Computed values

Q: What does DFT-r2SCAN give for hcp Ru asymmetric 70° GB (10 -6 -4 1)/(8 -6 -2 -9) with interstitial C (site no. 69 of 94 in order of increasing energy from a machine-learning potential, 0.99 solutes per nm²)?
A: The nearest-neighbor C-Ru distance (shortest) is 1.91 Å, the Bader charge of the C solute is -0.71 e and the Voronoi volume of the C solute is 10.1 Å3.

Q: What does DFT-r2SCAN give for the CsCl-type RuAl Σ9 (221)[1-10] symmetric tilt grain boundary with interstitial C (solute coverage 1.25 atoms/nm²)?
A: The nearest-neighbor C-Ru distance (shortest) is 1.99 Å, the nearest-neighbor C-Al distance (shortest) is 2.07 Å, the Bader charge of the C solute is -1.26 e and the segregation-induced normal expansion of the grain boundary, relative to the undecorated boundary is 0.09 Å.